Calculations on the (112̄0) facet of AuInSn₂ (R3m) (8.7 Å thick film) with LDA yield an electron work function of 4.1 eV.

With rSCAN, we obtain for the (101) facet of BaIr₂B₂ (I4/mmm) (11.1 Å thick film) an electron work function of 4.3 eV.

With HSE06, we obtain for the (100) facet of Sc₄SbTe₃ (I4/mmm) (8.7 Å thick film) an electron work function of 3.1 eV.

With r2SCAN, we obtain for the (010) facet of Zr₂PtGe (P2₁/m) (7.8 Å thick film) an electron work function of 3.8 eV.